Calculated properties

1. clean monoclinic HfO2(001) surface, F atom (bonded to Mo; F-Mo 1.81 Å; one of 2 alike) of intact adsorbed MoF6, coverage 0.95 per nm²: r²SCAN ΔSCF on r²SCAN+rVV10 geometries (remark: not checked against measurements; the surface is metastable, as it has a lower form; partly dissociated, with a bond stretched by over 18%; at best metastable, as a reacted form is lower; a bond of the surface opens) initial-state component of the F 1s binding energy shift with respect to F bound to Mo in gaseous MoF6 -0.23 eV
2. NH-terminated TiN(111) (1 ML of NH on the sites of the next N layer), F atom (in F5W; bonded to W) of the adsorbed product of the step N-H* + WF6 → N-WF5* + HF, coverage 1.08 per nm²: r²SCAN ΔSCF on r²SCAN+rVV10 geometries (remark: not checked against measurements; an idealized termination; the product may have lower forms) F 1s BE shift, initial-state part (adsorbate-free surface WF added, reference: F bonded to W in gas-phase WF6) -5.01 eV